We ran DFT-HSE06 on an O atom (bonded to 1 O at 1.45 Å and 2 Ga at 2.00 to 2.15 Å; 3.5 Å from the defect's centre; 5.2 Å into the amorphous InGaZnO4 from the interface) at a Ga vacancy with added 2 H (charge +1; 2.1 Å into the amorphous InGaZnO4 from the interface) in a stack of a-SiO2 on a-InGaZnO4 (remark: one small model of the interface; includes a wider rearrangement of the stack; an unsure alignment; atoms move off their sites) and found that its intrinsic-atomic-orbital (IAO) charge of O (ground state) is -0.39 e.